crystal	space group	case	method	remark	result
interface of β-Al₀.₅In₀.₂₅Ga₁.₂₅O₃ with β-Al₁.₅Ga₀.₅O₃, (010) orientation, at the in-plane lattice constant of β-Al₀.₅Ga₁.₅O₃	-	-	a dielectric-dependent hybrid with spin–orbit coupling	this method failed a lab check: barrier for holes	valence band offset of the first layer with respect to the second layer 0.262 eV
Fm-3m Pt(111) on P-6m2 NbN(10-10), fit 2	-	-	r2SCAN+rVV10	-	W_sep 2.96 J m-2; minimum distance across the interface d_min 2.02 Å; contact potential difference Φ(film) − Φ(substrate) 0.114 eV
Fm-3m NbC(100) on F-43m AlSb(110), fit 2	-	-	r2SCAN+rVV10 with HSE06 band edges	this method failed a lab check: a barrier's change between two metals on one substrate	Schottky barrier Φn 1.13 eV; Schottky barrier Φp 0.420 eV
GaAs0.5625Sb0.4375/InP on InP(001)	-	-	HSE06 with spin–orbit coupling	-	conduction band offset of the second layer with respect to the first layer -0.0937 eV; valence band offset of the first layer with respect to the second layer 0.787 eV; calculated Eg(first layer) 0.690 eV; calculated Eg(second layer) 1.38 eV
MnGa (001)/TiO₂ (112) (I4₁/amd)	-	-	r2SCAN+rVV10	-	minimum distance across the interface d_min 1.94 Å
lithium strontium hafnium oxide (Li₂SrHfO₄)	I-42m, #121	-	r2SCAN	-	epitaxial strain on silicon (001) at the optimal symmetry-conserving lattice match 0.4 %; minimum matching area on Si(001) within 2% lattice mismatch 30 Å²; in-plane strain for the best simple symmetry-conserving match to the silicon (001) substrate 0.4 %; strain ε at the optimal simple lattice match with Si(001) 0.4 %
NbW₉ intermetallic	R-3m, #166	partner: Zn(0001)	r2SCAN+rVV10	-	work of adhesion to Zn(0001) (r2SCAN+rVV10) 3.64 J m-2; wetting ratio with the zinc (0001) surface calculated using r2SCAN with the rVV10 van der Waals correction 3.06
hexagonal Co (10-11)/WC (10-11), coincidence cell 2	-	-	r2SCAN+rVV10	-	W_sep 4.71 J m-2; minimum distance across the interface d_min 2.08 Å; contact potential difference Φ(film) − Φ(substrate) 0.591 eV
PbHg₃CdZn₄Sn₃O₁₆	P1, #1	spin polarization neglected	r2SCAN	-	density 8.04 g/cm^3; E_coh per atom 3.66 eV per atom
SnO₂ (100)/AlInP₂ (100) [zincblende (110)] heterojunction, coincidence cell 2	-	-	r2SCAN+rVV10 with HSE06 band edges	-	valence band offset of the film with respect to the substrate -2.83 eV; conduction band offset of the film with respect to the substrate -2.17 eV
4H-SiC channel with a Si₂Ta₂O₉ dielectric	-	-	r2SCAN with hybrid band edges	a learned potential made the glass	valence band offset of the semiconductor with respect to the insulator 2.58 eV
Y(0001) on LiYF4(112) (scheelite structure)	-	-	r2SCAN+rVV10 with HSE06 band edges	-	Schottky barrier Φn 2.85 eV
Li (110)/Ti-terminated 211 MAX-type Ti₂AlN (0001)	-	-	r2SCAN+rVV10	-	W_sep 2.21 J m-2; min(W_sep, 2γ_metal) 1.10 J m-2; contact angle 0 °; interface spacing 2.57 Å
CaWO₄ (001)/LiCl (100) heterojunction	-	-	r2SCAN+rVV10 with HSE06 band edges	-	valence band offset of the film with respect to the substrate -0.805 eV; conduction band offset of the film with respect to the substrate -3.12 eV
MgTa₂O₆ (100)/cubic GaN (110)	-	-	r2SCAN+rVV10	-	W_sep 3.30 J m-2; minimum distance across the interface d_min 1.86 Å; interface dipole 0.721 eV
TiN (100)/hexagonal BN (0001)	-	-	r2SCAN+rVV10	this method failed a lab check: work of separation	W_sep 0.470 J m-2
Nb (110)/AlN (10-10)	-	-	r2SCAN+rVV10	-	minimum distance across the interface d_min 2.13 Å; interface dipole 0.944 eV
LaOF (100)/Bi₂O₂Se (103) heterojunction	-	-	r2SCAN+rVV10 with HSE06 band edges	-	valence band offset of the film with respect to the substrate -1.40 eV; conduction band offset of the film with respect to the substrate 4.04 eV
InN (0001)A/Ca₂GeO₄ (101)	-	-	r2SCAN+rVV10	-	W_sep 2.28 J m-2; minimum distance across the interface d_min 2.11 Å
MgCl₂ (0001)/CsICl₂ (11-20), coincidence cell 3	-	-	r2SCAN+rVV10	-	W_sep 0.172 J m-2; minimum distance across the interface d_min 3.61 Å; interface dipole -0.174 eV
Zr on SiGe(001)	-	-	r2SCAN	-	areal energy density of the interface -2.12 J m-2
4H-SiC channel with an Y₀.₉Zr₀.₁O₀.₉₄N₀.₄ dielectric	-	-	r2SCAN with hybrid band edges	a learned potential made the glass; this method failed a lab check: barrier for electrons	conduction band offset of the insulator with respect to the semiconductor -0.0600 eV
tantalum cobalt silicide (Ta₈CoSi₃)	P4/nnc, #126	-	r2SCAN	-	rigidity modulus 130 GPa; elastic modulus (E) 328 GPa
Co₂MnSi (110)/SrSnO₃ (001)	-	-	r2SCAN+rVV10 with HSE06 band edges	this method failed a lab check: a barrier's change between two metals on one substrate	Schottky barrier Φn -0.0944 eV; Schottky barrier Φp 3.67 eV
Bi (0001)/cubic ZnS (110), coincidence cell 2	-	-	r2SCAN+rVV10	this method failed a lab check: work of separation	W_sep 0.331 J m-2
monolayer GeS on Ru(0001)	-	-	r2SCAN+rVV10 with HSE06 band edges	the sheet didn't stay whole; this method failed a lab check: a barrier's change between two contacts, against spectra	Schottky barrier Φn 0.790 eV; Schottky barrier Φp 1.61 eV
lead magnesium oxide (PbMg₂O₄)	P4₁22, #91	-	DD-r2SCANH with spin-orbit coupling	-	calculated Eg 3.95 eV
interface of Si₀.₀₆₂₅Ge₀.₈₄₃₇₅Sn₀.₀₉₃₇₅ with Si, (001) orientation, at the in-plane lattice constant of Si₀.₇₈₁₂₅Ge₀.₂₁₈₇₅	-	-	HSE06 with spin–orbit coupling	-	conduction band offset of the second layer with respect to the first layer -0.437 eV; valence band offset of the first layer with respect to the second layer 1.13 eV; calculated Eg(second layer) 0.979 eV
Rh (111)/rhombohedral Al₂O₃ (0001)	-	-	r2SCAN+rVV10	-	minimum distance across the interface d_min 2.37 Å; interface dipole 1.37 eV
interface of NaSbO₃ with BiAlO₃, (001) orientation, at the in-plane lattice constant of La₀.₅Y₀.₅AlO₃	-	-	a dielectric-dependent hybrid with spin–orbit coupling	this method failed a lab check: barrier for electrons	conduction band offset of the second layer with respect to the first layer 0.762 eV
interface of In₀.₂₅Ga₀.₇₅As₀.₇₅Sb₀.₂₅ with Al₀.₅Ga₀.₅As₀.₃₇₅Sb₀.₆₂₅, (001) orientation, at the in-plane lattice constant of InP	-	-	HSE06 with spin–orbit coupling	-	conduction band offset of the second layer with respect to the first layer 0.811 eV; valence band offset of the first layer with respect to the second layer -0.00203 eV; calculated Eg(first layer) 0.534 eV; calculated Eg(second layer) 1.34 eV
F-43m ZnTe(110) on F-43m AlSb(110)	-	-	r2SCAN+rVV10	-	W_sep 1.18 J m-2; minimum distance across the interface d_min 2.60 Å; interface dipole -0.0709 eV